Computed values

With PET-OMat-S (machine-learned potential), we obtain for PdPtGeSi [Pmn2_1, orthorhombic] a volume of 16.0 Å³/atom.
Calculations on Cs3YI3Br3 [R3m, rhombohedral] (at 1 GPa) with PET-OMAD-S (machine-learned potential) yield a volume of 46.0 Å³/atom.